| Compound | Case | Functional | Remark | εs along a | Static permittivity εb | Static relative permittivity along the c axis |
|---|---|---|---|---|---|---|
| Ruddlesden-Popper phase Sr2ZrO4 | stress-free, space group P42/ncm, the ideal Ruddlesden-Popper cell's axes a ≤ b, single domain at 0 K and fixed strain | DFT-LDA | - | 25.2 | 25.2 | 14.6 |
| rutile TiO2 with 1 Nd for Ti and 1 Ta for Ti in 8 formula units | lowest arrangement found, stress-free, space group P1, the ideal rutile cell's axes a ≤ b, single domain at 0 K and fixed strain | r2SCAN+rVV10 with its own Born charges and ε∞ | this method missed its lab check; functionals give different forms of the rutile cell; functionals disagree over twofold along one direction; the cell is polar, so this may be a frozen ferroelectric's response; undoped rutile TiO2 comes out much too soft | 53.5 | 69.5 | 80.8 |
| Ruddlesden-Popper phase Ca4Ti3O10 | stress-free, space group P21/c, the ideal Ruddlesden-Popper cell's axes a ≤ b, single domain at 0 K and fixed strain | DFT (PBEsol) | the same calculation in r2SCAN+rVV10 missed its lab check; the Ruddlesden-Popper cell can't hold tilts that may lower it | 223 | 223 | 34.7 |
| Ruddlesden-Popper phase Sr4Zr3O10 | stress-free, space group P21/c, the ideal Ruddlesden-Popper cell's axes a ≤ b, single domain at 0 K and fixed strain | r2SCAN+rVV10 with PBEsol's Born charges and ε∞ | the Ruddlesden-Popper cell can't hold tilts that may lower it | 32.5 | 32.5 | 21.0 |